regular network Hf-O bond near the interface of a-In₂O₃ with an a-HfO₂ overlayer, 2.0 Å into the amorphous HfO2 from interface 1, total charge 0, reaction: Hf-O + H2 → Hf-H + H-O / HISS (remark: one path at one site in one model; an end point may not be fully relaxed; more than one step, with one saddle converged; not checked against measurements) / apparent reaction barrier measured from the isolated neutral site and gaseous H₂: 1.60 eV
substrate-free ZrO₂ film 8 cation layers thick, cut parallel to the (101) plane of the non-polar Pbcn crystal, indices for (a, b, c) = (5.0, 5.6, 5.2) Å, 3 H₂O(ads) per 41 Å² on each side / r²SCAN+rVV10 (remark: not checked against measurements; the Pbcn crystal isn't quite a minimum; sensitive to the arrangement of H; the k-mesh can miss a band edge) / electron affinity (EA) based on the bulk conduction band edge, averaged over the top and bottom surfaces: 1.59 eV
amorphous multicomponent oxide with In, Ga and Zn cations in a mole ratio of 1:2:1, H atom (neighbours Zn at 1.78 Å (which has 4 O), Ga at 2.19 Å (5 O); nearest O at 2.11 and 2.59 Å) with the most spin in its sphere at interstitial H (charge 0; as H on metal; nearest metals Zn at 1.8 Å, Ga at 2.2 Å, In at 3.2 Å, In at 3.3 Å and Ga at 3.3 Å) / r2SCAN (remark: a learned potential made the glass; the structure isn't a minimum in HSE06; this form is never the stable one in HSE06) / isotropic hyperfine coupling a_iso(¹H): 984 MHz / principal value of A(¹H) with the smallest magnitude: 981 MHz / intermediate-magnitude principal value of the ¹H hyperfine tensor: 986 MHz / principal ¹H hyperfine coupling constant of greatest magnitude: 986 MHz
O(2×1)/Mo(110) with threefold-hollow adsorption at θ_O = 0.5, Ga atom (bonded to 3 C, and to O of the surface) of intact adsorbed GaEt3, adsorbed at a surface density of 0.89 × 10¹⁴ per cm² / r²SCAN ΔSCF on r²SCAN+rVV10 geometries (remark: not checked against measurements; at best metastable, as a reacted form is lower) / core-level Ga 2p3/2 binding-energy shift (relative to Ga bonded to 3 C in gaseous GaEt3, after adding the adsorbate-free surface's work function): -1.84 eV / initial-state part of the Ga 2p3/2 shift (relative to Ga bonded to 3 C in gaseous GaEt3, after adding the adsorbate-free surface's work function): 0.01 eV / final-state (screening) part of the Ga 2p3/2 shift (relative to Ga bonded to 3 C in gaseous GaEt3, after adding the adsorbate-free surface's work function): -1.85 eV
alpha-Al₂O₃, Ce_{Al} defect, defects of charge +1 at 1 × 10²⁰ cm⁻³, no scattering by free electrons or holes / PBEsol (partly with r²SCAN force constants) + T-matrix and Boltzmann transport (remark: the same calculation in r2SCAN missed its lab check on dopants that give free carriers; the defect's scattering is probably a little low; may not be converged in the phonon mesh) / κ_lat perpendicular to c at 300 K: 24.0 W/mK / κL ∥ c at 300 K: 24.2 W/mK
bare Si(001)-(2×1) surface, biaxial strain −3.0%, reaction S (adatom) + Si (top layer) → S (top layer) + Si (adatom) (an adatom's exchange into the top layer), 2.22 nm² surface cell / HSE06-D3(BJ)//r²SCAN+rVV10 (remark: not checked against measurements) / reaction energy, E(products) − E(reactants): 0.85 eV / ΔE_rxn, product at the best site found: 0.43 eV
the aqueous conversion of [Co(C4H4O5)(H2O)3] (octahedral, quartet, ligand bound by 1 alcohol OH and 2 carboxyl O, protonated at coordinated alcohol O) to [Co(C4H4O5)(H2O)5] (octahedral, quartet, ligand bound by 1 carboxyl O, protonated at alcohol O), balanced by liquid water; ligand, in any protonation state: L-malate / ωB97M-V/SMD//B3LYP-D4 with no outer waters (remark: not checked against measurements) / standard Gibbs energy change at 25 °C: 12.6 kJ mol⁻¹
SiH2Cl2 adsorbed on hydroxylated wurtzite ZnO(0001), with 5.6 bridging OH per nm², coverage 0.92 per nm², reacted: split into SiH2Cl (on O) and Cl (on Zn), 1 Si-Cl bond opened / rev-vdW-DF2//r²SCAN+rVV10 (remark: not checked against measurements; the slab has an unscreened polarization field; other products may be lower) / energy change on reactive adsorption of the gas-phase molecule (negative if exothermic): -2.92 eV
ZB AlN containing 25% zinc and 12.5% vanadium (cation basis), cell and ions relaxed to zero stress, single Al₃₀Zn₁₂V₆N₄₈ SQS cell / r2SCAN (remark: the same calculation in HSE06 missed its lab check) / calculated E_gap (counting any defect levels): 0.52 eV
gaseous Cu(OEt)⁻, doublet, anion of: ethoxocopper / ωB97X-D3(BJ) / copper–oxygen distance: 1.892 Å
In,Nb-codoped polar orthorhombic ZrO₂ (Pca2₁) with 12.5% In and 12.5% Nb on the cation sites, zero external stress, single Zr₂₄In₄Nb₄O₆₄ SQS cell, concerted ferroelectric switching by O migration across the cation layers via Pbcm / r²SCAN+rVV10 (remark: this method missed its lab check; real films switch at far lower fields) / ideal coercive field from the steepest point of the switching energy profile, forward: 14.2 MV/cm / intrinsic coercive field from the maximum slope of the switching path, backward: 12.9 MV/cm
tetragonal (P42/nmc) Hf₀.₅Zr₀.₅O₂ co-doped with La on 6.25% and Si on 3.12% of the cation sites, with compensating vacancies on 1.56% of the O sites, cell and ions relaxed to zero stress, single Zr₁₅Hf₁₄La₂SiO₆₃ SQS cell / r²SCAN+rVV10 (remark: the tetragonal cell is distorted, and is tetragonal only on average) / Si effective coordination number: 4.0 / average bond length lav of Si: 1.668 Å / O effective coordination number: 3.2 / average bond length lav of O: 2.118 Å
gas-phase DEA pathway from TeO₂(OH) to the fragment anion OH⁻ and its neutral counterpart TeO₂ / B2GP-PLYP-D3(BJ)//ωB97X-D3(BJ) (remark: not checked against measurements) / 0 K thermochemical threshold energy: -0.46 eV
amorphous indium zinc oxide with an atomic In:Zn ratio of 1:1, O atom (neighbours Zn at 1.99 Å (which has 4 O), Zn at 2.07 Å (4 O), In at 2.18 Å (6 O), In at 2.26 Å (4 O); 2.71 Å from the defect) at an O vacancy (charge +1; the missing O was bonded to 2 In and 1 Zn; nearest metals In at 2.0 Å, Zn at 2.1 Å, In at 2.2 Å, In at 3.1 Å and In at 3.3 Å) / LAK on r²SCAN geometries (remark: a learned potential made the glass; it may ionize in a larger cell; this form is never the stable one in HSE06) / s-channel spin population in the atom's projector augmented-wave sphere: 0.005 electrons / p-orbital spin population in the atom's PAW sphere: 0.061 electrons
splitting of CH₃NCH* into CH₃N* and CH* on the RuAl(100) surface with aluminum as the outermost layer / RPBE//rev-vdW-DF2 / Ea from the adsorbed reactant: 1.69 eV
ZnCl₂* on bixbyite In₂O₃(111) fluorinated to 10.1 F per nm², adsorbed as the whole molecule, 0.56 per square nanometre / r²SCAN+rVV10 (remark: one of several forms of this termination) / deformation energy of the substrate: 0.88 eV / E(adsorbate in adsorbed geometry) − E(relaxed free adsorbate): 0.81 eV / interaction energy of adsorbate and substrate frozen in their adsorbed geometries: -3.82 eV / nonlocal dispersion contribution to the adsorption energy: -0.38 eV / ΔZPE_ads: 0.03 eV / highest harmonic ν̃ of the adsorbate: 393 cm⁻¹